Simulation summary

LAK on r2SCAN geometries predicts that a Zn atom (bonded to 4 O; 2.87 Å from the defect) at interstitial H (charge -1; as a hydroxyl; nearest metals Zn at 2.4 Å, In at 2.5 Å, Zn at 2.8 Å, Zn at 2.8 Å and Zn at 2.9 Å) in indium zinc oxide (amorphous, 2 In per 1 Zn) (remark: such values missed their lab check; a learned potential made the glass; it may ionize in a larger cell; metals trap two of the electrons, and in HSE06 such forms are almost never as stable as charge +1; includes a lasting rearrangement of the glass) has a quadrupole coupling C_Q of ⁶⁷Zn of 11.7 MHz.

r2SCAN+rVV10 predicts that Si dangling bond with two Si and one O back bonds near the Si(001)/Al₂O₃ interface (0.6 Å into the Si from interface 2, the lower (001) face of Si against Al2O3, total charge 0, reaction: Si• + HF → Si-F + H) (remark: one path at one site in one model; the released atom ends up bonded, not free; an end point may not be fully relaxed; more than one step, with one saddle converged; not checked against measurements) has an energy of the transition state relative to the neutral dangling bond alone and HF in the gas of 0.65 eV.

G0W0@ωB97X-D3(BJ)//ωB97X-D3(BJ) predicts that gaseous (SiMe2O)3 (name: hexamethylcyclotrisiloxane) has a binding energy of occupied level 7 (counted from the highest, with levels of like energy grouped) of 13.9 eV, a binding energy of occupied level 8 (counted from the highest, with levels of like energy grouped) of 13.9 eV, a binding energy of occupied level 9 (counted from the highest, with levels of like energy grouped) of 14.2 eV, a binding energy of occupied level 10 (counted from the highest, with levels of like energy grouped) of 14.4 eV, a binding energy of occupied level 11 (counted from the highest, with levels of like energy grouped) of 14.8 eV and a binding energy of occupied level 12 (counted from the highest, with levels of like energy grouped) of 15.0 eV.

PBEsol on HSE06 geometries predicts that Be replacing Al (Be_Al) in w-AlN (charge 0, spin 1/2, about C3v symmetry, nucleus: Al with 4 N at 1.88 to 1.91 Å, 3.75 Å from the atom with the most spin, mean of 6 alike) (remark: the isotropic part lacks core polarization) has an isotropic ²⁷Al hyperfine coupling a of -1.37 MHz and an axial ²⁷Al hyperfine coupling b (A∥ = a + 2b) of 0.28 MHz.

r2SCAN predicts that an extra K atom in amorphous TaB2 (relaxed from the largest voids, mean over sites) (remark: a learned potential made the glass) has a Bader charge of K (at the easiest hop's saddle) of 0.52 e, a Bader volume of K (at the easiest hop's saddle) of 12.7 Å³, a magnetic moment of K (at the easiest hop's saddle) of 0 μB and a distance from K to its nearest atom (at the easiest hop's saddle) of 2.40 Å.

r2SCAN predicts that an O atom (bonded to 4 In; 3.11 Å from the defect) at two interstitial H from a split H2 (charge 0; as one H on metal and a hydroxyl; the metals nearest to either H are In at 1.7 Å, In at 2.7 Å, In at 2.8 Å, In at 2.9 Å and In at 3.2 Å) in amorphous In2O3 (remark: such values missed their lab check; a learned potential made the glass; includes a lasting rearrangement of the glass) has a quadrupole coupling C_Q of ¹⁷O of 2.77 MHz and a field-gradient asymmetry η of 0.09.

r2SCAN predicts that interstitial He at the C core of the Frank partial of vacancy type in SiC [P63mc] (4H polytype, Burgers vector 1/4[0001], line along ⟨11-20⟩, fault plane (0001), lowest core structure found, one defect per 12.3 Å of line) (remark: this method missed its lab check in Si; the clean core has a lower form, which was corrected for; the core shifts or is rebuilt, so it depends on the defects' spacing) has a binding energy to the dislocation (positive if they attract, charge 0) of 0.64 eV.

a mean-field microkinetic model on rev-vdW-DF2 (worse than guessing on published processes) predicts that ABC-type thermal ALD of Ni₂Al₃ (A = Ni(CO)₄, B = Al(N(CH₃)₂)3, C = H₂) on Ni₂Al₃(101̄1) with Al termination (doses: 10 Pa for 2 s then 100 Pa for 10 s then 100 Pa for 10 s, with 5 s purges) (remark: this model missed its lab check; growth from the precursor alone may be false; the model has no sink for the precursor's carbon, so any that stays limits growth; no growth of Ni2Al3, with solid C favoured; that may be false, as this functional puts deposition too far uphill; the precursor alone deposits more if its residues can form a compound; not yet steady; a gap in growth may be false, as a full layer can jam in the model) has a net Al growth per cycle (300 °C) of 0.060 atoms/nm² and a net Ni growth per cycle (300 °C) of 0.016 atoms/nm².

rev-vdW-DF2 predicts that HI adsorbed on Ir(111) precovered with 13.6 F per nm² (1.03 nm² cell) (remark: an adsorbed state may be short-lived) has a net Bader charge on the adsorbate of 0.69 e, a work function change on adsorption of -1.18 eV and a highest harmonic wavenumber of the adsorbate of 2107 cm-1.

harmonic transition-state theory on optB88-vdW//rev-vdW-DF2 gives the reaction Rh(cod)(Cp)* → Rh(Cp)* + cod* on Rh(211) precovered with 7.9 O per nm² (1.78 nm² cell, cod: 1,5-cyclooctadiene) (remark: the same calculation in rev-vdW-DF2 missed its lab check on clean surfaces' barriers; DFT didn't follow the whole path; may be too fast, as any rise to the separated fragments isn't counted) a log10 of the reaction probability per collision from the gas (300 °C, if the layer doesn't block it) of -1.0.

HISS gives O_i point defect near the interface of a-Al₂O₃ on a-InGa₃Zn₂O₈ (depth 4.4 Å in amorphous InGa₃Zn₂O₈ measured from interface 1, bonds to 1 In and 2 O in the +2 charge state and to 1 Ga, 1 In and 1 Zn in the -2 state) (remark: one site in one model; the defect moves or rebonds away from this site; its depth differs with its charge; the same calculation in HSE06 missed its lab check) an effective correlation energy U (charge 0) of 1.01 eV and an effective correlation energy U (charge -1) of -0.93 eV.

r2SCAN-D4/SMD//B3LYP-D4 gives NH₄⁺-assisted Si–Ge cleavage by aqueous HF₂⁻ in the Si(GeH₃)₃-GeH₃ model of SiGe (reactants plus 3 explicit H2O, preformed etchant complex conc. 1 M, direct non-adduct route) (remark: this method missed its lab check; ωB97M-V's barriers for Ge and SiGe are far above those from measured etch rates) a Gibbs energy barrier at 25 °C (largest rise from the reactants or any minimum reached first) of 114.4 kJ/mol and a log10 of the Eyring rate per bond in s⁻¹ (25 °C, 1 mol/L of preassociated etchant) of -7.2.

rev-vdW-DF2 predicts that the AbC BcA-stacked SnSSe/ZrSe₂ heterobilayer with SnSSe on top, ordered Se-Sn-S from the bottom (stacking sequence read from the bottom up, capital letters denote anions, lattice-matched by strain) (remark: not checked against measurements) has an electrostatic potential step (vacuum above minus below) of -420.6 mV, an interlayer shear mode of rigid layers of 12.4 cm-1 and an interlayer breathing mode of rigid layers of 30.7 cm-1.

RPBE on r2SCAN geometries predicts that Cu replacing Sc (Cu_Sc) in ScAl [Pm3̄m] (rich limits from the elemental reference phases or the onset of spontaneous vacancy formation, neglecting secondary compound phases) (remark: not checked against measurements; may not be converged with the cell's size) has a solution energy (Sc-rich, Cu from bulk Cu) of 0.68 eV and a solution energy (Al-rich, Cu from bulk Cu) of -0.19 eV.

r2SCAN gives O trapped at a vacancy of Ni in NiSi2 [Fm-3m] (O next to 2 Si) a shortest O-Si distance of 1.66 Å and a distance of O from the nearest ideal Ni site (a vacated one) of 1.33 Å.

transition-state theory on r2SCAN+rVV10 gives the reaction SnH3* → SnH2* + H* (decomposition of an adsorbed fragment; the group's H moves to a surface Ge atom that is bonded to its site, and its Sn atom bonds to a surface Ge atom that is bonded to its site) at neighbouring atoms of two dimers in one row (Ge-SnH3 and Ge-H) on otherwise clean Ge(001)-2×1 (2.56 nm² cell) (remark: this method missed its lab check on barriers; a state with two lone dangling bonds may have a lower, spin-polarized form) a log10 of the rate constant of crossing the barrier in s⁻¹ (300 °C) of 10.3, a log10 of the rate constant of crossing the barrier in s⁻¹ (400 °C) of 10.6 and a log10 of the rate constant of crossing the barrier in s⁻¹ (500 °C) of 10.8.

rev-vdW-DF2//r2SCAN+rVV10 gives the etch step (*O)2SiF2 + H2O(g) → (*O)SiF2(OH) + *OH (H2O breaking the Si-O back bond; once the site has reacted with 2 HF) on bare α-quartz SiO2(0001), closed by siloxane bridges (periodic surface cell, 1.44 nm² in area) (remark: r2SCAN+rVV10 missed its lab check on barriers) an activation barrier (from the adsorbed state) of 0.95 eV, a transition-state energy (relative to the separated reactants) of 0.69 eV and a reverse barrier of 0.84 eV.

r2SCAN ΔSCF on r2SCAN+rVV10 geometries gives an F atom (in F4Mo; bonded to Mo; accepting an H bond from O; one of 2 alike) of the adsorbed product of the step O-H* + O-MoF5* → (O)2MoF4* + HF (earlier: MoF6 binds at O-H and loses F as HF) on OH-terminated amorphous InGaZnO₄ (6.9 OH nm⁻²) (areal coverage of 0.86 per square nanometer) (remark: its lab check passed, but had no case like this; one small patch, and a learned potential made the glass; the surface is metastable, as it has a lower form; the product may have lower forms; less sure, as electrons probably drifted into a level that the hole pulls down) a core-level F 1s binding energy (from the vacuum level of the adsorbate-free surface, calibrated to one measured line) of 689.26 eV.

PBEsol gives vacancy-compensated Sc-doped Pca2₁ HfO₂, Sc on 6.25% of cation sites and vacancies on 1.56% of O sites (in-plane lattice fixed to the polar phase's (001) plane at +3% biaxial strain, most stable orientation of this phase, one Hf₃₀Sc₂O₆₃ special quasirandom structure) (remark: not checked against measurements) an energy relative to the polar Pca21 film of -24.2 meV per formula unit.

r2SCAN gives an O atom (bonded to 4 Zn; 3.43 Å from the defect) at interstitial H (charge -1; as H on metal; nearest metals Zn at 1.7 Å, Zn at 1.7 Å, Zn at 1.7 Å, Zn at 3.3 Å and Zn at 3.4 Å) in indium zinc oxide (amorphous, 1 In per 5 Zn) (remark: such values missed their lab check; a learned potential made the glass; usually not the lowest form at this charge) a quadrupole coupling C_Q of ¹⁷O of -4.51 MHz and a field-gradient asymmetry η of 0.60.

r2SCAN on r2SCAN+rVV10 geometries gives a Zr atom (bonded to 4 Cl, and to F of the surface) of intact adsorbed ZrCl4 on β-Si3N4(0001) with 6.0 F and 6.0 NH per nm² (coverage 0.67 per nm²) a Bader charge of Zr (ground state) of 2.37 e.

LAK on r2SCAN geometries gives a Ga atom (bonded to 4 O at 1.80 to 1.88 Å) (the lower in coupling of 2 such) in amorphous In-Ga oxide (In:Ga = 1:5) (defect-free, quenched sample 3) (remark: such values missed their lab check; a learned potential made the glass) a quadrupole coupling C_Q of ⁷¹Ga of -13.2 MHz.

transition-state theory on ωB97M-V//r2SCAN+rVV10 gives the reaction O-H* + Sn(OMe)4 → O-Sn(OMe)3* + MeOH (first ligand exchange) on hydroxylated (110) face of rutile SnO₂ with 4.7 terminal OH and 4.7 bridging OH per nm² (slab model with a 1.29 nm² lateral cell) (remark: r2SCAN+rVV10 missed its lab check on barriers; a barrierless path may exist; a lower path may exist; other bonds change too; sensitive to the slab's thickness; the products lie above the transition state) a log10 of the rate constant of crossing the barrier in s⁻¹ (from the adsorbed state, 100 °C) of 6.3, a log10 of the rate constant of crossing the barrier in s⁻¹ (from the adsorbed state, 200 °C) of 7.7, a log10 of the rate constant of crossing the barrier in s⁻¹ (from the adsorbed state, 300 °C) of 8.6 and a log10 of the rate constant of crossing the barrier in s⁻¹ (from the adsorbed state, 400 °C) of 9.2.

r2SCAN with semicore states gives an O atom (bonded to 1 In and 2 Ga at 1.88 to 2.13 Å) in amorphous In-Ga-Zn oxide (In:Ga:Zn = 2:3:1) (defect-free, quenched sample 5) (remark: such values missed their lab check; a learned potential made the glass) a quadrupole coupling C_Q of ¹⁷O of 5.95 MHz.